Calculated properties

optPBE-vdW predicts that a (010)-oriented surface of monoclinic Ca2Zn3In (Cm, no. 8) (6.8 Å thick film) has a work function of 3.78 eV.
DSH gives the neutral point defect V_Te in monoclinic TeAsI (P21/m, no. 11) (24 atoms/cell) a computed widest gap near the Fermi level of 1.382 eV and a computed gap between filled and empty levels of 1.382 eV.
MACE-MPA-0 (machine-learned potential) predicts that a (10-10)-oriented surface of rhombohedral CaScSe2 (R-3m, no. 166) (5.7 Å thick film) has a surface energy of 0.84 J/m2.
r2SCAN predicts that Zr substituting for Y in Y2RuFe3 (P63/mmc) (1 in 12) has a density of states within about 0.4 eV of the Fermi level of 0.749 states/eV per atom, a spin polarisation near the Fermi level of -39.02 %, a net spin moment of the cell of 38.18 μB and a largest spin moment on one atom of 2.533 μB.
SCAN+rVV10 gives the point defect Zn_Al (site 1 of 4) in trigonal GaAl2AsSb2 (P3m1, no. 156) (substitution level 1/16) (remark: doubtful: it includes the strain energy of another functional's geometry) a substitution energy of 0.83 eV.
SevenNet-l3i5 (machine-learned potential) gives monoclinic Sc6SeS5 (C2/m, no. 12) a bulk modulus of 92 GPa.
r²SCANh gives the neutral point defect V_Zn (site 2 of 3) in trigonal Zn6Se5Te (P31m, no. 157) (36 atoms/cell) (remark: doubtful: the k-mesh, or the interpolation on it, may be too coarse) a computed widest gap near the Fermi level of 2.042 eV, a net spin moment of the cell of 2 μB and a largest spin moment on one atom of 0.143 μB.
OFR2 gives the neutral point defect V_Ag (next to 4 Ag, 4 Al and 4 Cu) in monoclinic Ag4CuAl3 (P2/m, no. 10) (32-site supercell, all Δμ = 0 relative to the elemental phases) (remark: doubtful: it includes the strain energy of another functional's geometry) a formation energy of 0.85 eV.
PBEsol predicts that tetragonal FeBi2 (I4/mcm, no. 140) has a bulk modulus of 78 GPa.
sX-LDA predicts that Ti2IrSi2 (C2/m) has a density of states within about 0.4 eV of the Fermi level of 0.500 states/eV per atom.
rVV10 predicts that Cl substituting for S (site 3 of 7) in TaW3S7Te (P1) (1 in 14) has a substitution energy of -0.17 eV.
mTASK predicts that the point defect Pt_Ru in rhombohedral Ba2LaRuO6 (R-3, no. 148) (substitution level 1/4) (remark: not the ground state) has a net spin moment of the cell of 8 μB and a largest spin moment on one atom of 2.197 μB.
rVV10 predicts that trigonal Pb2GeBr6 (P-31m, no. 162) has a computed band gap of 2.05 eV.
r2SCAN predicts that a (110)-oriented surface of monoclinic Pd3Ni7 (C2/m, no. 12) (10.4 Å thick film) has a surface energy of 2.19 J/m2.
PBEsol predicts that monoclinic IrBi2 (C2/m, no. 12) has a shortest distance between two atoms of 2.759 Å.
HSE06 gives the point defect La_Hf (4-fold site) in tetragonal Hf3Ge2 (P4/mbm, no. 127) (substitution level 1/18) a substitution energy of 2.20 eV.
HSE06 predicts that a (010)-oriented surface of monoclinic CeRuSn (C2/m, no. 12) (7.1 Å thick film) has a work function of 3.80 eV.
HSE06 predicts that monoclinic Pd8Bi3P (Cm, no. 8) has a computed band gap of 0.00 eV.
LDA+SOC gives cubic AgAuSn (F-43m, no. 216) a density of states within about 0.4 eV of the Fermi level of 0.386 states/eV per atom.
r2SCAN gives a (110)-oriented surface of cubic RhCoZnAl (F-43m, no. 216) (8.2 Å thick film) a density of states within about 0.2 eV of the Fermi level of 0.411 states/eV per atom and a largest spin moment on one atom of 1.658 μB.
PET-OMat-S (machine-learned potential) gives tetragonal SrGaAlSe4 (P4/nbm, no. 125) (remark: without LO-TO splitting) a highest zone-center phonon frequency of 384 cm-1.
HSE06 predicts that rhombohedral RbErO2 (R-3m, no. 166) has a net magnetic moment of 0.75 μB/atom.
HISS gives a neutral Se vacancy in a sheet of Bi2S2Se (35-atom cell) a computed widest gap near the Fermi level of 1.131 eV and a computed gap between filled and empty levels of 0.887 eV.
HSE06 predicts that the neutral point defect V_La in tetragonal La2Ir4GeAs3 (P-4m2, no. 115) (30-site supercell, all Δμ = 0 relative to the elemental phases) (remark: doubtful: it includes the strain energy of another functional's geometry) has a formation energy of 5.15 eV.